Calculations on the splitting of adsorbed SiIN(C(CH3)(NCH3))(CH3) into surface-bound SiI and N,N'-dimethylacetamidinate fragments on the NiSi(111) face terminated by both nickel and silicon (Me-amd: N,N'-dimethylacetamidinate) with rev-vdW-DF2 (remark: the surface itself rearranges; a lower path, on which other bonds change too, may exist) yield a r(N···Si) of the scissile bond in the transition structure of 2.27 Å, a magnitude of the imaginary vibrational wavenumber at the saddle point, slab kept rigid of 124 cm-1, a net QTAIM charge on the adsorbate in the transition state of -0.59 e and a zero-point energy correction to the forward activation energy of -0.01 eV.